Simulation summary

cubic Cu (Fm-3m), free-standing 1.14 nm thick (110) film, 9 atomic layers thick, top surface covered by an ordered chlorine overlayer at 5.5 atoms nm⁻², T = 300 K, current ∥ [1-10] by r2SCAN (remark: not checked against measurements) => Sharvin conductance per unit width 13.4 G₀/nm, ballistic conductance per unit area 0.910 ×10¹⁵ S/m², area-normalized ballistic conductance relative to bulk 0.775, fraction of bulk conductivity at the same constant scattering time 0.594, fraction of the adsorbate-free film's ballistic conductance along the same lattice direction 0.778
amorphous ternary oxide containing gallium and zinc in a mole ratio of 5 to 1, O atom (bonded to 3 Ga; 2.97 Å from the defect) at an O vacancy holding one H (charge +1; as H on metal; the missing O was bonded to 3 Ga; nearest metals Ga at 1.9 Å, Ga at 2.0 Å, Ga at 2.3 Å, Ga at 3.4 Å and Ga at 3.4 Å) by LAK on r2SCAN geometries (remark: such values missed their lab check; a learned potential made the glass) => ¹⁷O C_Q 3.40 MHz
gaseous Sc(OMe)3, name: trimethoxoscandium by binary-encounter-Bethe (BEB) theory on G0W0 levels//ωB97X-D3(BJ) (remark: not checked against measurements) => Maxwell-averaged electron ionisation rate coefficient ⟨σv⟩ at Te = 2 eV 4.7e-16 m³/s, Maxwell-averaged electron ionisation rate coefficient ⟨σv⟩ at Te = 3 eV 3.8e-15 m³/s, Maxwell-averaged electron ionisation rate coefficient ⟨σv⟩ at Te = 5 eV 2.4e-14 m³/s, Maxwell-averaged electron ionisation rate coefficient ⟨σv⟩ at Te = 10 eV 1.3e-13 m³/s
cubic Al2Pt (Fm-3m), vacancy-assisted Mg migration, replacing aluminum, with an aluminum-site vacancy as its partner by PBEsol on r2SCAN geometries (remark: the same calculation in r2SCAN missed its lab check) => diffusion activation energy at constant vacancy concentration 0.84 eV